Simulation summary

atomic Rh adsorbed on Rh(111) precovered with 11.9 O per nm² (1.01 nm² cell) was studied in rev-vdW-DF2, where its nearest-neighbour distance from adsorbate Rh to surface Rh equals 2.42 Å.